## TiVO4(OH) (Pnma), (0 0 1) slab
r2SCAN+U+rVV10 results
surface energy: 0.68 J/m²

## Ti3N (0001) (P63/mmc)
r2SCAN results
surface energy: 2.28 J/m²

## Ta4PtZn2 (20-23) (P6222)
r2SCAN results
surface energy: 2.44 J/m²

## Zr2Fe3Ni (11-22) (P63/mmc)
r2SCAN results
surface energy: 2.27 J/m²

## MgCu3 (10-14) (R3m)
r2SCAN results
surface energy: 1.46 J/m²

## Ti2Co3Si (10-12) (P63/mmc)
r2SCAN results
surface energy: 2.52 J/m²

## Li2LaOs2O7 (Cmc21), (111) surface
r2SCAN results
surface energy: 1.06 J/m²

## Sc5Se6S2 (1 0 0) (P21)
r2SCAN results
surface energy: 0.44 J/m²

## C16 Zr2Ni (2 1 1), non-spin-polarized
r2SCAN results
surface energy: 1.86 J/m²

## Ca5YGe3 (Cccm), (111) surface
r2SCAN results
surface energy: 0.76 J/m²

## Nb3WIr2Pt6 (Pmm2), (103) surface
r2SCAN results
surface energy: 2.42 J/m²

## BaSr2Al2N4 (1 0 1) (Pnna)
r2SCAN results
surface energy: 1.05 J/m²